DFT results

Within r2SCAN on HSE06 geometries, the Hf-Y pair (Hf_Al–Y_Al) in aluminum nitride (AlN) (charge 0, spin 1/2, about C1 symmetry, nucleus: Al with 4 N at 1.86 to 1.90 Å, 3.14 Å from the atom with the most spin) (remark: the isotropic part lacks core polarization) is found to have an isotropic ²⁷Al hyperfine coupling a of 15.4 MHz and an axial ²⁷Al hyperfine coupling b (A∥ = a + 2b) of 0.85 MHz.